Calculated properties

Formula	Case	Functional	Remark	O-Si bond distance [angstrom]	O–Si(ads) bond length [angstrom]
amorphous SiO2 with 4.1 OH per nm²	surface O atom (bonded to Si, and to Si of the adsorbate; 0.4 Å below the adsorbate-free surface's top heavy atom; one of 2 alike) beside the adsorbed product of the step O-H* + O-SiPh(OMe)2* → (O)2SiPh(OMe)* + MeOH (earlier: SiPh(OMe)3 binds at O-H and loses OMe as MeOH), coverage 0.69 per nm²	r2SCAN+rVV10	one small patch, and a learned potential made the glass; the surface is metastable, as it has a lower form; the product may have lower forms	1.62	1.63